Simulation summary

With SevenNet-0 (machine-learned potential), we obtain for C_O (site 3 of 3) in tetragonal KBa3Nb4O12 [P4/mmm] (1/24 substitution) a substitution energy of 5.15 eV.
With r²SCAN+rVV10, we obtain for neutral Co_i in trigonal CoCu3In6 [P3m1] (supercell size: 30 atoms, reference: pure elements) a formation energy of 0.93 eV.
With DFT-LDA, we obtain for the cubic Ta3Al2C(001) surface [P4_132] (5.3 Å thick film) (remark: doubtful: it includes the strain energy of another functional's geometry) a surface energy of 3.29 J/m2.
With PBEsol+SOC, we obtain for the cubic PuRu(110) surface [Pm-3m] (9.4 Å thick film) (remark: doubtful) a magnetic moment of 1.96 μB/atom.
With DFT (PBEsol), we obtain for MgZn4S4Te [R3m] (remark: without LO-TO splitting) a highest zone-center phonon of 376 cm-1.
Calculations on P_S in hexagonal CsYbS2 [P6_3/mmc] (1/16 substitution) with DFT (r2SCAN) (remark: doubtful) yield a density of states within about 0.4 eV of the Fermi level of 2.569 states/eV per atom.
With hybrid DFT (HSE06), we obtain for Cs2CdGeS3O [P1] a computed band gap of 3.33 eV.
Calculations on In_Cd (site 1 of 4) in rhombohedral Cd6S5Se [R3] (1/12 substitution) with DFT (r2SCAN) yield a lattice constant a of 7.293 Å, a lattice constant c of 20.60 Å, a mean distance from the doped site to its 4 nearest neighbours of 2.590 Å and a change in volume per atom of 1.569 %.
With r²SCAN+rVV10, we obtain for Cd substituting for Mg in Mg6Si2N [Fm-3m] (1 in 48) a density of states within about 0.4 eV of the Fermi level of 0.338 states/eV per atom.
With vdW-DF2, we obtain for neutral Va_Cu (site 2 of 2) in orthorhombic Cu3Si [Pmmn] (in the silicon-rich limit, using a cell of 32 atoms) (remark: doubtful: it includes the strain energy of another functional's geometry) a formation energy of -0.22 eV.
With hybrid DFT (HSE06), we obtain for I_Se (next to 1 Mn and 3 Sb) in monoclinic MnSb4Se7 [C2/m] (1/21 substitution) (remark: not the ground state) a net spin moment of the cell of 14 μB and a largest spin moment on one atom of 4.482 μB.
Experimentally, undoped TiS2 (C6 (CdI2 type), P-3m1) has an optical gap of 0.7 eV (298 K, near-stoichiometric, slightly Ti-rich). With GFN1-xTB (tight binding), we obtain for Se_Ti in cubic TiS2 (1/16 substitution) a computed widest gap near the Fermi level of 0.288 eV and a computed gap between filled and empty levels of 0.288 eV.
Calculations on tetragonal Nb8NiPt3 [I4mm] with MACE-MPA-0 (machine-learned potential) yield a transverse speed of sound in a polycrystal of 2.488 km/s and an elastic Debye temperature of 324.4 K.
With DFT (r2SCAN), we obtain for orthorhombic Pb4SnS4Se [Imm2] a computed smallest direct gap of 0.355 eV.
With DFT (r2SCAN), we obtain for tetragonal Cr2Co5Ni [I4/mmm] (remark: doubtful) a highest zone-centre vibration of the computed cell of 329.7 cm⁻¹.
Calculations on the tetragonal Y4CS3(100) surface [I4/mmm] (8.1 Å thick film) with hybrid DFT (HSE06) (remark: doubtful) yield a density of states within about 0.2 eV of the Fermi level of 0.194 states/eV per atom.